{"compound": "Y2NiAuAl6", "space_group": "P4mm, tetragonal", "method": "r²SCAN", "magnetization M [μB per atom]": 0.0}